Calculated properties

orthorhombic boron nitride in Fmm2, -0.75% biaxial strain parallel to (010) by rev-vdW-DF2 → energy relative to the unstrained cell 3.583 meV/atom, mean in-plane stress, positive in tension -8.391 GPa